Formula & Space group & System & Method & Ratio of POP to total scattering rate for holes in the pristine crystal at room temperature [%] & Hole deformation potential [eV] & High-frequency dielectric constant used as input to AMSET \\
\hline
CsLuO$_{2}$ & P2$_{1}$/m, #11 & temperature: 300, carriers: holes, doping: 19 & r2SCAN & 96 & 0.6 & 3.8 \\